Computed values

compound	space group	theory	CIELAB lightness	CIELAB a*	b*	CIE 1976 a,b chroma
CrRuRh2	I4/mmm	r²SCAN	88	-1	4	4